Computed values

| Compound | System | Functional | Remark | Result |
|---|---|---|---|---|
| magnesium oxide | N_O–Sc_Mg pair, global-minimum configuration found for each charge state | r²SCAN | the pair may not be bound; the supercell may bias an open shell's anisotropy; not checked against measurements | isotropic principal value of the elastic dipole (positive if it expands the crystal) (charge +2, Fermi level at the valence band top) 10.9 eV |
| amorphous oxide with a metal composition of In:Ga:Zn = 2:3:1 | Zn atom (bonded to 4 O; to 5 O without the defect; 2.37 Å from the defect) at an O vacancy (charge 0; the missing O was bonded to 2 In, 1 Ga and 1 Zn; nearest metals In at 1.9 Å, Ga at 2.2 Å, Zn at 2.4 Å, In at 2.8 Å and Ga at 3.5 Å) | r²SCAN | not checked against measurements; a learned potential made the glass; with the core hole its sign may differ | initial-state Zn 1s binding-energy shift (relative to its element's mean in the defect-free film) 0.13 eV; initial-state Zn 1s binding-energy shift (relative to the same atom without the defect) 0.58 eV |
| interstitial oxygen near the interface between amorphous La₂O₃ and the underlying amorphous SiO₂ | 1.8 Å deep in the amorphous La₂O₃ measured from interface #1, number of La bonds 4 for charge +2 e and 4 for charge -2 e | r²SCAN | one site in one model; a metastable level in HSE06; the defect moves or rebonds away from this site; not converged with the cell's size; its depth differs with its charge; the same calculation in HSE06 missed its lab check | transition level above valence band of amorphous La2O3 (+2/+1) 0.98 eV |
| decomposition of TaF₅* to TaF₄* + F* over silicon-terminated TaSi₂(101̄2) with preadsorbed iodine (6.5 atoms/nm²) | cell cross-section 1.53 nm^2 | RPBE//rev-vdW-DF2 | the search may have missed a lower arrangement of the layer; it binds differently on the clean surface | energy of the transition state less that on the clean surface, both relative to the gas 1.40 eV |
| amorphous indium-gallium oxide (1:2 In:Ga) | Ga atom (bonded to 4 O; 3.52 Å from the defect) at interstitial H (charge -1; as a hydroxyl; nearest metals Ga at 2.5 Å, In at 2.7 Å, Ga at 3.1 Å, In at 3.2 Å and Ga at 3.2 Å) | r²SCAN | such values missed their lab check; a learned potential made the glass; the structure isn't a minimum in HSE06; metals trap two of the electrons, and in HSE06 such forms are almost never as stable as charge +1; includes a lasting rearrangement of the glass | quadrupole coupling C_Q of ⁷¹Ga 21.2 MHz; field-gradient asymmetry η 0.56 |
| bare (111)-oriented aluminum surface | ordered monolayer of the alcohol C8H18O (R-OH → RO* + ½ H2, R = octyl), coverage 4.15 molecules nm⁻², 2 per surface cell | BEEF-vdW on rev-vdW-DF2 geometries | not checked against measurements; a thicker slab binds a little more weakly | reaction energy per molecule (from the uncoated surface and the gas, negative if favourable) -1.35 eV |
| α-alumina | Au_Al defect, net magnetization 0 μB (q = +2), 1 μB (q = +1) | DD-r2SCAN | such barriers missed their lab check, and real ones can be far lower | classical capture barrier from the configuration-coordinate curves (hole capture at charge +1) 0.32 eV; Marcus capture barrier (hole capture at charge +1) 0.22 eV |
| H₃PO₄-assisted Si-N hydrolysis step in aqueous etching of SiCN (modeled by the SiF₃-NHCH₃ cluster) | associative attack at 1 molar etchant, with 3 more water molecules included explicitly | B3LYP-D4/C-PCM | this method missed its lab check; ωB97M-V's Si-N barriers are far below those from measured etch rates | Gibbs energy rise at 25 °C (between the two points that set ωB97M-V's barrier) 65.7 kJ/mol |
| hydrogenated amorphous silicon, with 10% H (modelled as H12Si108) | one Kr atom, at one cell's lowest site, centred 2.16 Å from the nearest atom of the undisturbed glass, closest contact Kr to H 2.54 Å, at rest | r2SCAN+rVV10 | a learned potential made the glass | harmonic wavenumber of the guest with the glass held still (highest mode) 120 cm-1; harmonic wavenumber of the guest with the glass held still (2nd highest mode) 70 cm-1; harmonic wavenumber of the guest with the glass held still (3rd highest mode) 60 cm-1 |
| hydroxylated monoclinic HfO2(-111), with 2.3 terminal OH and 2.3 bridging OH per nm² | N atom (in C8H24N4Ta; bonded to 2 C and Ta, and to Hf of the surface) of the adsorbed product of the step O-H* + Ta(NMe2)5 → O-Ta(NMe2)4* + HNMe2, coverage 0.76 per nm² | r2SCAN on r2SCAN+rVV10 geometries | the product may have lower forms | Bader charge of N (ground state) -1.28 e; Bader charge of N (with the core hole, counting its charge) -1.20 e; adsorbate's gain of Bader electrons with the core hole (which overstates the charge transfer) 0.20 |
| gas-phase abstraction Ru(acac)3 + CH3 → Ru(CH3C(O)CHC(CH2)O)(acac)2 + CH4 | acac: acetylacetonate | transition-state theory with Eckart tunneling on PBE0-D3(BJ)//ωB97X-D3(BJ) | not checked against measurements | log10 of the rate constant in cm³ molecule⁻¹ s⁻¹ (100 °C, high-pressure limit) -16.0; log10 of the rate constant in cm³ molecule⁻¹ s⁻¹ (200 °C, high-pressure limit) -15.6; log10 of the rate constant in cm³ molecule⁻¹ s⁻¹ (300 °C, high-pressure limit) -15.2; log10 of the rate constant in cm³ molecule⁻¹ s⁻¹ (400 °C, high-pressure limit) -15.0 |
| amorphous oxide with a metal composition of In:Ga:Zn = 2:1:3 | In atom (bonded to 6 O; 2.49 Å from the defect) at interstitial H (charge +1; as a hydroxyl; nearest metals Ga at 2.4 Å, In at 2.5 Å, Zn at 2.6 Å, Zn at 2.7 Å and In at 3.2 Å) | LAK on r2SCAN geometries | such values missed their lab check, which had only other elements; a learned potential made the glass; includes a lasting rearrangement of the glass | quadrupole coupling C_Q of ¹¹⁵In 172 MHz |